| Compound | Theory | Thermal depth of the first trapped electron [eV] | First-electron relaxation energy [eV] | Effective electron correlation energy U [eV] | E_bind [eV] |
|---|---|---|---|---|---|
| threefold O beside Sn and Nb in HfO2 at Δμ(O) = −3 eV | VASP (PBEsol, Makov-Payne) | 1.10 | 0.662 | 0.292 | -0.00111 |